First-principles data

TaVN2 [P-6m2], (11-20) surface, 4.3 Å film by PET-MAD-S 1.6 (machine-learned potential) → surface formation energy 3.37 J/m²
stishovite (silica) [P4_2/mnm, tetragonal], (100)-oriented surface, t_film = 6.4 Å by non-SCC DFTB (tight binding) → surface formation energy 0.87 J/m²; vs experiment: SiO2 (amorphous): mean surface energy = 0.27 J/m² (surface enthalpy)
B32 ZnLi(111) surface, t_film = 3.5 Å by PBEsol → surface formation energy 1.38 J/m²
tetragonal RhZr2(101) surface [I4/mcm, tetragonal], t_film = 6.3 Å by PBEsol → surface formation energy 1.96 J/m²
L12 Cu3Pt(111) surface, t_film = 10.8 Å by PET-MAD-S 1.6 (machine-learned potential) → surface formation energy 1.70 J/m²
cubic niobium(111) surface [Im-3m, cubic], t_film = 13.2 Å by PBE (remark: doubtful: it includes the strain energy of another functional's geometry) → surface formation energy 2.42 J/m²; vs experiment: Nb (Im-3m): mean surface energy = 2.1 J/m² (high temperature, printed temperature unit doubtful)
tetragonal NiPtCo(100) surface [P4/nmm, tetragonal], t_film = 6.6 Å by PBEsol → surface formation energy 2.48 J/m²
monoclinic NiPdGe2(010) surface [P2_1/m, monoclinic], t_film = 3.5 Å by PBEsol → surface formation energy 1.30 J/m²